DFT results

Crystal, Space group, Theory, Theoretical band gap Eg [eV], lab value
In2W3O12, "P213, no. 198", HSE06, 6.2, -
BiGeTe3, "R-3, no. 148", HSE06 with spin-orbit coupling, 0.2, -
KB5C, "P4mm, no. 99", HSE06, 1.6, -
Nb3Pb2N, "I4/mmm, no. 139", r²SCAN, 0.0, -
Rb7Ce3GdMnS12, "C2, no. 5", r2SCAN+rVV10, 0.8, -
Ag3AsSe4, "I-42m, no. 121", r²SCAN, 0.0, -
Y11MnGa20O48, "C2, no. 5", r2SCANh, 2.3, -
CaBeI4, "P21/c, no. 14", HSE06, 4.6, -
CsK3LaBi3S8, "R32, no. 155", r²SCAN, 2.3, -
MgCrZr2N4, "I-4m2, no. 119", r²SCAN, 0.0, -
Y2Si3, "Immm, no. 71", r2SCAN+rVV10, 0.0, -
wadsleyite (Mg2SiO4), "Imma, no. 74", HSE06, 6.7, "Mg2SiO4 (forsterite, Pnma): band gap 8.4 eV (single crystal)"
Al3C4, "P63/mmc, no. 194", r²SCAN, 0.0, -
Pd2SbTe2, P63/mmc, HSE06, 0.0, -
CaYScO4, "Pnma, no. 62", HSE06, 5.2, -
Au8WTcSb6F48, "P-1, no. 2", HSE06, 1.4, -